Computed values

[WC] monoclinic Co₂NiAl₄ in #8: density of states within about 0.2 eV of the Fermi level = 0.516 states/eV per atom, spin polarisation near the Fermi level = -23.74 %, largest spin moment on one atom = 0.458 μB
[PW91] monoclinic Pt₂Ni₂GeSi₃ in #6: density of states within about 0.2 eV of the Fermi level = 0.263 states/eV per atom
[DFT-LDA] tetragonal MgCdZn₂O₄ in #99: density of states within about 0.2 eV of the Fermi level = 0.048 states/eV per atom
[r2SCAN+SOC] B2 PdAl in Pm-3m: density of states within about 0.2 eV of the Fermi level = 0.304 states/eV per atom, mean Fermi velocity = 10.89 10⁵ m/s
[LAK] trigonal NbMoS₂Se₂ in #156: density of states within about 0.2 eV of the Fermi level = 0.447 states/eV per atom
[WC] orthorhombic TaRuIrCo in #47, +1.6% axial strain along [100] at fixed cross-section: density of states within about 0.2 eV of the Fermi level = 0.890 states/eV per atom, mean Fermi velocity = 3.809 10⁵ m/s
[GGA-PBE] Fe3Pd in Cmmm, at 3 GPa: density of states within about 0.2 eV of the Fermi level = 0.824 states/eV per atom, mean Fermi velocity = 3.424 10⁵ m/s, spin polarisation near the Fermi level = -46.94 %, largest spin moment on one atom = 2.728 μB, enthalpy relative to the Pm-3m structure = -15.33 meV/atom
[GGA-PBEsol] trigonal HfZrTiN₃ in #156, (0001) in-plane biaxial strain of +1.5%: density of states within about 0.2 eV of the Fermi level = 0.342 states/eV per atom, energy relative to the unstrained cell = 6.656 meV/atom, mean in-plane stress, positive in tension = 6.853 GPa
[rev-vdW-DF2] trigonal GeSi₄C₄Sn in #156, under 4 GPa: density of states within about 0.2 eV of the Fermi level = 0.193 states/eV per atom
[GGA-PBEsol] cubic NbN in #225: density of states within about 0.2 eV of the Fermi level = 0.479 states/eV per atom, mean Fermi velocity = 8.445 10⁵ m/s
[DFT-LDA] TiSSe in R3m (remark: doubtful): density of states within about 0.2 eV of the Fermi level = 0.294 states/eV per atom
[rev-vdW-DF2] CdI2-type PtSe₂, (0001) in-plane biaxial strain of -1%: density of states within about 0.2 eV of the Fermi level = 0.211 states/eV per atom, mean Fermi velocity = 3.956 10⁵ m/s, energy relative to the unstrained cell = 2.258 meV/atom, mean in-plane stress, positive in tension = -1.712 GPa
[r²SCAN] monoclinic AuInSn in #8: density of states within about 0.2 eV of the Fermi level = 0.314 states/eV per atom
[GGA-PBEsol] CuSnO2 in Imma, +2% biaxial strain in the (100) plane: density of states within about 0.2 eV of the Fermi level = 0.456 states/eV per atom, spin polarisation near the Fermi level = 8.62 %, largest spin moment on one atom = 0.201 μB, energy relative to the unstrained cell = 3.622 meV/atom, mean in-plane stress, positive in tension = 1.954 GPa
[GGA-PBEsol] orthorhombic CoFe in #65: density of states within about 0.2 eV of the Fermi level = 0.907 states/eV per atom, spin polarisation near the Fermi level = -64.21 %, largest spin moment on one atom = 2.520 μB, energy relative to the I41/amd structure = -53.17 meV/atom; vs lab value: CoFe (CuZn type, Pm-3m): ordered moment 3 μB (for Fe, ordered state)
[WC] orthorhombic ZrTa₂WC₄ in #65, (010) in-plane biaxial strain of +1%: density of states within about 0.2 eV of the Fermi level = 0.305 states/eV per atom, energy relative to the unstrained cell = 5.547 meV/atom, mean in-plane stress, positive in tension = 7.825 GPa